Computed values

## m-phase HfO2(001) on an amorphous SiO2 layer, Hf atom (bonded to 6 O at 2.04 to 2.17 Å; 2.2 Å from the defect's centre; 6.2 Å into the monoclinic HfO2 from the other interface) at an O vacancy (charge +1; spin moment 1 μB; 5.9 Å into the monoclinic HfO2 from the interface) in a stack
PBEsol ΔSCF on HSE06 geometries results
remark: atoms' shifts narrowly missed their lab check; one small model of the interface; the frozen core made Hf's shifts 21% too large in test molecules
Hf 4f ΔBE, initial-state part (ref. mean line inside defect-free m-HfO2): 0.34 eV